Relaxed structures from a DFT study of the aqueous cleavage of the Zr-O bond of Zr(OH)2F-OZr(OH)3 (a cluster model of ZrO2) by H3PO4; 3 further explicit waters

They can include metastable forms and fragments. Learned potentials proposed many of the starting structures.

The reactants' complex (1 F, 14 H, 13 O, 1 P and 2 Zr atoms, singlet), relaxed in B3LYP-D4 in a continuum of water:
31
pbc="F F F"
O 0.912 -1.921 1.726
Zr -0.505 -0.229 1.891
O -1.128 -0.904 3.646
O -1.786 1.555 2.217
O -1.436 -0.699 0.237
Zr -1.344 -0.35 -1.692
O -2.615 1.218 -1.807
O 0.325 0.726 -2.164
F -2.438 -1.51 -2.88
O 2.805 0.003 -2.043
P 3.258 -0.834 -0.768
O 2.185 -1.887 -0.485
O 3.29 0.187 0.459
O 4.648 -1.323 -0.995
O 1.062 1.007 1.616
O 0.13 -2.04 -2.05
O -2.387 3.011 0.169
H 0.956 -2.031 -1.463
H -1.899 -1.467 3.809
H -2.572 1.478 2.78
H -3.079 1.562 -2.584
H 1.826 0.278 -2.07
H -1.661 3.61 -0.062
H 1.457 -1.956 0.859
H 0.275 1.694 -2.162
H 2.403 0.47 0.84
H 1.394 1.591 2.316
H -0.191 -2.954 -2.092
H 0.611 -2.821 1.928
H -2.024 2.152 1.427
H -2.469 2.382 -0.602

The products' complex (1 F, 14 H, 13 O, 1 P and 2 Zr atoms, singlet), relaxed in B3LYP-D4 in a continuum of water:
31
pbc="F F F"
O 2.155 -0.381 2.558
Zr 0.313 -1.317 1.519
O -0.472 0.825 1.727
O 1.238 -3.033 1.135
O -1.31 -1.712 0.349
Zr -1.931 1.211 -1.753
O -0.709 2.232 -0.496
O -2.542 2.605 -3.002
F -3.275 0.708 -0.4
O -0.121 0.12 -2.314
P -0.836 -1.096 -3.02
O -0.363 -1.435 -4.386
O -0.674 -2.36 -2.079
O -2.305 -0.573 -2.891
O 2.842 1.69 0.943
O -0.363 -1.649 3.344
O 1.365 -0.304 -0.176
H 2.521 0.438 2.141
H -1.264 0.959 2.27
H 1.734 -3.34 0.364
H -0.579 1.392 0.904
H -3.114 2.471 -3.773
H 2.419 2.549 1.107
H 2.062 -0.199 3.506
H 0.213 2.444 -0.705
H 3.757 1.893 0.69
H -0.946 -2.161 -1.116
H -2.098 -1.145 0.347
H -0.446 -1.202 4.196
H 0.833 -0.131 -1.006
H 1.899 0.501 0.019

An intermediate (1 F, 14 H, 13 O, 1 P and 2 Zr atoms, singlet), relaxed in B3LYP-D4 in a continuum of water:
31
pbc="F F F"
O 0.466 -1.823 2.398
Zr -0.783 -0.004 2.578
O -1.694 -0.356 4.293
O -1.67 1.989 2.093
O -1.644 -0.563 0.919
Zr -1.378 0.019 -0.965
O -1.914 1.932 -0.513
O -0.795 0.342 -3.135
F -3.071 -0.644 -1.799
O 0.668 0.349 -0.723
P 1.982 -0.427 -0.407
O 1.6 -1.83 0.096
O 2.685 0.373 0.78
O 2.93 -0.427 -1.577
O 1.012 0.971 2.709
O -0.654 -2.172 -1.268
O 1.708 0.151 -3.88
H -0.49 -2.465 -2.179
H -2.552 -0.79 4.418
H -1.291 2.8 2.466
H -1.784 2.128 1.095
H 0.166 0.291 -3.447
H -1.808 2.721 -1.064
H 1.134 -1.98 3.085
H -1.362 0.069 -3.872
H 2.061 0.608 1.542
H 1.035 1.922 2.891
H 0.22 -2.251 -0.784
H 0.948 -1.882 1.488
H 2.064 0.994 -4.201
H 2.209 -0.046 -3.037

An intermediate (1 F, 14 H, 13 O, 1 P and 2 Zr atoms, singlet), relaxed in B3LYP-D4 in a continuum of water:
31
pbc="F F F"
O 0.786 -0.935 3.043
Zr -1.051 -0.053 2.732
O -2.145 -1.58 3.397
O -1.745 1.319 4.028
O -1.573 -0.022 0.824
Zr -0.855 -0.054 -0.991
O -0.986 2.232 -1.119
O -0.124 0.067 -3.164
F -2.591 0.287 -1.947
O 0.757 -1.509 -0.766
P 1.917 -0.547 -0.368
O 2.428 -0.87 1.086
O 1.112 0.798 -0.364
O 3.107 -0.566 -1.277
O 0.346 1.687 2.031
O -1.71 -2.139 -1.368
O 2.425 -0.046 -3.815
H -1.283 -2.889 -0.921
H -2.341 -2.48 3.106
H -1.645 2.276 3.925
H -0.43 2.744 -0.509
H 0.837 0.056 -3.461
H -1.872 2.628 -1.089
H 1.741 -0.897 1.851
H -0.628 0.566 -3.825
H 0.754 1.459 1.153
H 1.071 1.954 2.617
H -2.67 -2.276 -1.303
H 0.811 -1.81 3.459
H 2.784 0.818 -4.068
H 2.77 -0.218 -2.896

An intermediate (1 F, 14 H, 13 O, 1 P and 2 Zr atoms, singlet), relaxed in B3LYP-D4 in a continuum of water:
31
pbc="F F F"
O 0.562 -1.344 2.558
Zr -1.15 -0.349 2.05
O -2.566 -1.265 3.085
O -1.245 1.193 3.797
O -1.266 -1.185 0.283
Zr -0.651 -0.759 -1.559
O -2.485 1.224 0.996
O 0.168 -0.137 -3.618
F -1.815 -2.038 -2.542
O 1.131 -1.977 -1.417
P 2.114 -0.954 -0.762
O 2.433 -1.391 0.725
O 1.195 0.308 -0.744
O 3.416 -0.795 -1.483
O 0.373 1.314 1.511
O -1.622 1.036 -1.528
O 2.778 -0.144 -4.038
H -1.312 1.855 -1.939
H -2.963 -1.176 3.962
H -0.885 2.093 3.731
H -2.512 2.13 1.339
H -0.207 0.651 -4.042
H -2.226 1.283 0.025
H 1.673 -1.378 1.401
H 1.155 -0.135 -3.816
H 0 2.196 1.361
H 0.789 1.034 0.639
H -2.032 1.249 4.362
H 0.993 -1.272 3.423
H 3.045 -0.867 -4.626
H 3.112 -0.401 -3.137

An intermediate (1 F, 14 H, 13 O, 1 P and 2 Zr atoms, singlet), relaxed in B3LYP-D4 in a continuum of water:
31
pbc="F F F"
O 0.623 -1.587 2.38
Zr -1.177 -0.735 1.924
O -2.511 -1.893 2.812
O -1.429 0.594 3.833
O -1.155 -1.371 0.068
Zr -0.538 -0.655 -1.679
O -2.661 0.791 1.037
O 0.229 0.371 -3.599
F -1.427 -1.929 -2.918
O 1.361 -1.728 -1.564
P 2.208 -0.655 -0.816
O 2.541 -1.149 0.65
O 1.15 0.498 -0.743
O 3.499 -0.29 -1.481
O 0.158 1.138 1.592
O -1.768 0.964 -1.443
O 2.825 0.789 -3.879
H -1.65 1.826 -1.867
H -2.937 -1.948 3.678
H -1.776 0.213 4.655
H -2.79 1.644 1.48
H -0.123 0.082 -4.455
H -2.396 0.987 0.082
H 1.767 -1.326 1.284
H 1.209 0.555 -3.734
H 0.617 1.013 0.707
H -0.311 1.986 1.534
H -0.766 1.257 4.088
H 3.044 1.733 -3.874
H 1.013 -1.608 3.267
H 3.171 0.434 -3.017

An intermediate (1 F, 14 H, 13 O, 1 P and 2 Zr atoms, singlet), relaxed in B3LYP-D4 in a continuum of water:
31
pbc="F F F"
O 0.959 -1.763 1.687
Zr -0.517 -0.339 1.739
O -1.784 -1.147 3.065
O -1.944 1.501 2.004
O -1.292 -0.817 -0.02
Zr -1.1 -0.58 -1.969
O -0.647 1.643 -1.361
O -0.623 0.37 -4.076
F -2.926 0.076 -2.457
O 1.005 -0.746 -2.005
P 2.42 -0.79 -1.402
O 2.469 -1.992 -0.372
O 2.628 0.542 -0.564
O 3.52 -0.937 -2.392
O 0.623 1.249 0.927
O -1.374 -2.432 -2.661
O 0.506 0.476 3.704
H -1.924 2.166 1.297
H -2.168 -0.832 3.894
H -2.881 1.326 2.186
H -0.127 2.17 -1.986
H 0.296 0.637 -4.244
H -0.139 1.637 -0.495
H 1.854 -1.906 0.446
H -1.18 1.086 -4.422
H 1.854 0.813 0.039
H 0.831 2.045 1.435
H -0.815 -3.221 -2.679
H 1.43 -2.045 2.485
H 1.066 1.269 3.678
H -0.018 0.541 4.519

An intermediate (1 F, 14 H, 13 O, 1 P and 2 Zr atoms, singlet), relaxed in B3LYP-D4 in a continuum of water:
31
pbc="F F F"
O -0.852 2.49 -0.437
Zr -2.187 1.022 -0.536
O -2.202 0.817 -2.566
O -4.071 1.517 -0.231
O -1.001 -0.719 -0.46
Zr 1.067 -1.1 -1.213
O 0.139 -0.202 -3.037
O 1.454 1.066 -0.669
F 0.537 -2.909 -1.826
O 1.412 -1.603 0.744
P 0.853 -1.529 2.209
O 1.546 -0.458 3.001
O -0.666 -1.47 2.153
O 1.285 -2.926 2.892
O -2.148 0.613 1.698
O 2.884 -1.104 -1.96
O 2.875 1.357 1.547
H -0.915 3.356 -0.008
H -2.934 0.466 -3.093
H -4.814 1.124 0.247
H 0.673 0.365 -3.615
H 0.681 1.679 -0.567
H -1.042 -1.167 0.42
H 2.431 0.674 2.123
H 2.029 1.198 0.144
H -2.962 0.631 2.224
H -1.576 -0.149 2.028
H 3.671 -0.597 -2.193
H 0.835 -3.699 2.513
H 3.787 1.048 1.44
H -0.789 0.208 -2.969

An intermediate (1 F, 14 H, 13 O, 1 P and 2 Zr atoms, singlet), relaxed in B3LYP-D4 in a continuum of water:
31
pbc="F F F"
O 0.352 0.501 2.692
Zr 1.545 0.499 0.726
O 1.157 -1.519 0.585
O 3.172 0.519 1.812
O -0.428 0.88 -0.058
Zr -1.551 0.068 -1.774
O -0.062 -1.683 -1.719
O -2.169 -0.778 -3.439
F -2.7 1.675 -1.9
O -2.578 -0.913 -0.298
P -2.513 -1.225 1.251
O -3.77 -1.882 1.723
O -1.328 -2.302 1.412
O -2.097 0.057 1.97
O 0.208 1.057 -2.749
O 2.241 0.836 -1.158
O 1.474 2.786 1.088
H 0.691 -0.077 3.393
H 1.807 -2.185 0.855
H 3.732 0.752 2.561
H 0.458 -1.752 -0.863
H -2.015 -1.4 -4.16
H 1.073 1.012 -2.212
H -0.622 0.265 2.551
H -0.445 -2.557 -1.89
H 0.418 0.798 -3.66
H -0.425 -1.98 1.142
H -1.088 0.881 0.677
H 3.065 1.293 -1.376
H 0.646 3.241 0.865
H 1.75 3.132 1.952

The products' complex (1 F, 14 H, 13 O, 1 P and 2 Zr atoms, singlet), relaxed in B3LYP-D4 in a continuum of water:
31
pbc="F F F"
O 2.444 -0.46 2.81
Zr 0.602 -1.311 1.709
O 0.115 0.877 1.869
O 1.592 -3.003 1.808
O -0.839 -1.776 0.297
Zr -1.319 1.795 -1.806
O -0.342 2.437 -0.116
O -2.279 0.382 -0.241
F -3.145 2.587 -1.799
O 0.38 0.359 -2.091
P -0.368 -0.621 -3.06
O 0.265 -0.873 -4.383
O -0.512 -2.011 -2.302
O -1.751 0.105 -3.102
O -0.569 3.092 -3.086
O -0.506 -1.497 3.343
O 1.711 -0.463 -0.053
H 3.305 -0.898 2.709
H -0.473 1.163 2.584
H 2.442 -3.433 1.967
H -0.045 1.502 1.073
H -1.759 -0.445 -0.011
H 0.245 3.301 -3.561
H 2.613 0.496 2.777
H 0.322 3.138 -0.194
H -1.475 -2.468 0.541
H -0.644 -1.933 -1.304
H -2.497 0.8 0.607
H -1.132 -0.889 3.761
H 1.205 -0.135 -0.868
H 2.414 0.181 0.123

The reactants' complex (1 F, 14 H, 13 O, 1 P and 2 Zr atoms, singlet), relaxed in B3LYP-D4 in a continuum of water:
31
pbc="F F F"
O 0.416 -0.359 1.695
Zr -1.195 1.106 0.987
O -2.496 -0.294 1.701
O -2.364 2.713 0.902
O -1.201 0.469 -0.867
Zr -1.184 -1.238 -1.872
O 0.048 -2.554 -1.051
O -2.834 -1.84 -0.384
F -2.54 -1.881 -3.187
O 2.449 1.362 -0.932
P 2.8 -0.093 -1.087
O 2.169 -1.048 -0.097
O 4.4 -0.171 -0.973
O 2.551 -0.59 -2.57
O 0.681 2.285 0.651
O 0.089 -0.574 -3.346
O -0.794 1.775 3.209
H 0.015 -0.811 -4.281
H -2.595 -0.628 2.603
H -0.896 2.712 3.441
H 0.875 -2.161 -0.683
H -2.767 -1.357 0.5
H -2.697 3.362 1.536
H 0.072 -1.201 2.032
H -3.009 -2.775 -0.198
H 4.756 -1.075 -0.963
H 1.133 2.661 1.422
H 1.576 -0.574 -2.885
H 1.125 -0.596 1.014
H 0.018 1.474 3.65
H 1.402 1.902 0.034

An intermediate (1 F, 14 H, 13 O, 1 P and 2 Zr atoms, singlet), relaxed in B3LYP-D4 in a continuum of water:
31
pbc="F F F"
O 1.501 -1.578 0.661
Zr 2.077 0.614 0.294
O 2.644 0.09 -1.624
O 3.763 0.14 1.214
O 0.113 0.755 -0.641
Zr -1.273 -0.537 -1.614
O 0.588 -0.913 -2.722
O -2.269 0.843 -2.594
F -1.909 -2.114 -2.652
O -2.642 -0.127 0.077
P -2.055 -1.16 1.08
O -1.459 -0.607 2.332
O -3.202 -2.172 1.531
O -1.058 -1.896 0.134
O -1.7 2.489 0.513
O 2.278 2.597 0.358
O 0.836 0.73 2.216
H 0.538 -1.799 0.519
H 3.481 -0.373 -1.772
H 4.324 -0.553 1.582
H 1.482 -0.551 -2.352
H -2.975 1.47 -2.383
H -2.238 1.669 0.501
H 1.756 -1.964 1.513
H 0.751 -1.739 -3.204
H -1.509 2.646 1.45
H -3.681 -2.592 0.795
H -0.402 1.491 -0.224
H 1.618 3.288 0.209
H 0.655 1.624 2.544
H -0.033 0.229 2.261

An intermediate (1 F, 14 H, 13 O, 1 P and 2 Zr atoms, singlet), relaxed in B3LYP-D4 in a continuum of water:
31
pbc="F F F"
O 1.858 -0.583 0.951
Zr 1.931 1.637 0.514
O 2.605 1.01 -1.5
O 3.8 1.463 1.177
O 0.07 1.309 -0.542
Zr -0.976 -0.341 -1.497
O 0.838 -0.605 -2.431
O -2.069 0.848 -2.642
F -1.75 -2.096 -2.159
O -2.446 -0.08 0.153
P -1.688 -0.875 1.246
O -1.263 -0.101 2.459
O -2.582 -2.086 1.739
O -0.503 -1.44 0.393
O -3.218 -3.551 -0.367
O 1.834 3.576 0.464
O 0.712 1.586 2.369
H 0.958 -1.011 0.801
H 3.508 0.668 -1.586
H 4.389 0.698 1.241
H 1.16 -1.459 -2.754
H -2.897 1.334 -2.528
H -2.733 -3.08 -1.081
H 2.195 -0.895 1.804
H 1.969 0.338 -1.946
H -4.154 -3.488 -0.612
H -2.884 -2.675 0.978
H -0.532 2.051 -0.368
H 1.546 4.483 0.616
H 0.383 2.435 2.704
H -0.063 0.926 2.408

A reactant or product on its own (1 F, 4 H, 6 O, 1 P and 1 Zr atoms, singlet), relaxed in B3LYP-D4 in a continuum of water:
13
pbc="F F F"
O 1.609 2.784 -0.669
P 0.601 1.842 -0.149
O -0.656 1.728 -1.111
O 0.063 2.403 1.243
O 1.083 0.389 0.109
Zr 0.432 -1.521 -0.179
O 0.056 -2.375 1.527
O -1.255 -0.982 -1.061
F 1.56 -2.535 -1.408
H -1.053 0.818 -1.162
H -0.606 1.85 1.683
H 0.312 -3.231 1.903
H -2.146 -1.17 -0.726
